First-principles data

rhombohedral lanthanum nickel manganese oxide / r2SCAN meta-GGA / formation energy -2.8 eV atom⁻¹